Simulation summary

the reaction Ir(C2H5)(CO)3* + H* → Ir(CO)3* + C2H6* on the Ir(111) surface was studied in harmonic transition-state theory on r2SCAN+rVV10//rev-vdW-DF2 (remark: the same calculation in rev-vdW-DF2 missed its lab check on barriers; a ligand is bound by another atom than usual; the barrier may be far too high, as the path may not begin at the reactant's lowest pose; only an estimate, as no saddle converged), where its log10 of the forward rate coefficient in s⁻¹ per surface site at 200 °C, for unit coverages of the reactants equals -0.6, its log10 of the forward rate coefficient in s⁻¹ per surface site at 300 °C, for unit coverages of the reactants equals 1.9 and its log10 of the forward rate coefficient in s⁻¹ per surface site at 400 °C, for unit coverages of the reactants equals 3.7.
Within RPBE on r2SCAN geometries, nickel diffusion via vacancies in cubic NZr [#225] (substitutional on the N site, paired with V_N) (remark: the same calculation in r2SCAN missed its lab check) is found to have an Ea for diffusion at constant cv of 2.75 eV.
the gas-phase dissociation ZnEt(OtBu) → ZnEt + OtBu was studied in ωB97M-V//ωB97X-D3(BJ) (remark: not checked against measurements), where its bond dissociation energy at 0 K equals 3.78 eV.
The arsenic–hydrogen complex (As_N–H_i) in wurtzite GaN (charge -1, atom: N with 4 Ga at 1.91 to 1.99 Å, 2.4 Å from the defect) was studied in r2SCAN ΔSCF (remark: such values missed their lab check), where its N 1s BE shift vs. pristine crystal equals -0.95 eV, its initial-state contribution to the N 1s core-level shift relative to the perfect crystal equals -0.90 eV and its final-state term of the N 1s CLS (referenced to the defect-free bulk) equals -0.05 eV.